Crystal; Symmetry; Case; observed; Theory; Remark; Result
Ta3Ge4Si2; C2; (001) surface, 6.7 Å film; -; optB88-vdW; -; work function 4.48 eV
Sn2PtS3Se3; Cm; 2D form, 1 layer; -; HSEsol; -; calculated band gap 1.61 eV
Ru3Ga; P63/mmc; substitutional aluminum impurity at the gallium site (Al(Ga)), 1 in 6; -; DFT-PBE; -; substitution energy -0.67 eV
beta-SbO2; -; (110) surface, 10.1 Å film; -; DFT-PBEsol; -; surface energy 1.35 J/m2
Ni2GaAs; Pmn21; (010) surface, 10.9 Å film; -; vdW-DF2; doubtful: it includes the strain energy of another functional's geometry; surface energy 1.12 J/m2
AlIn3Se4; P1; -; -; PBE0@PBE; -; calculated smallest direct gap 2.817 eV
ordered Ge0.5Si0.5O2; P21/c; substitutional bismuth impurity at the germanium site (Bi(Ge)), 1 in 8; -; DFT-PBE; -; "lattice constant a 5.228 Å; lattice constant b 4.428 Å; lattice constant c 5.229 Å; mean distance from the doped site to its 6 nearest neighbours 2.146 Å; change in volume per atom 3.924 %"
K3P; P63/mmc; (0001) surface, 9.7 Å film; -; DFT-PBEsol; -; calculated band gap 0.41 eV
AlB6N7; R3; substitutional carbon impurity at the nitrogen site (C(N)) (site 2 of 3), 1 in 28; -; HSE06@PBE; -; "calculated gap between filled and empty levels 2.338 eV; net spin moment of the cell 1 μB; largest spin moment on one atom 0.210 μB"
LuAlO3; R3c; (11-20) surface, 7.9 Å film; -; PBE+D4; -; calculated smallest direct gap 3.576 eV
hexagonal GeSb4Te7; P-3m1; neutral germanium-on-antimony antisite (Ge(Sb)) (site 1 of 2), 36-atom cell; GeSb4Te7 (amorphous): optical gap 0.5 eV (film, optical transmission); AM05; -; "calculated widest gap near the Fermi level 0.241 eV; calculated gap between filled and empty levels 0.000 eV"
ordered Ga0.25Al0.75N; P3m1; neutral gallium vacancy (V(Ga)), under +3% of biaxial strain in the (0001) plane, 32-atom cell, from the pure elements; -; PET-OMat-S (machine-learned potential); -; formation energy 6.97 eV
fcc Rh; -; neutral nitrogen interstitial defect (N(i)), 27-atom cell; -; DFT-PBE; -; density of states within about 0.4 eV of the Fermi level 1.334 states/eV per atom
GeSb2Se2Te2; R3m; -; -; r2SCAN+rVV10; -; hole mass (harmonic mean over directions) 0.239 m_e
PbGeSe2; Pmn21; -; -; DFT (LDA); -; formation energy -0.34 eV/atom
AsPTe3; C2/m; sheet, 2 layers; -; HSE06@PBE; -; calculated band gap 0.69 eV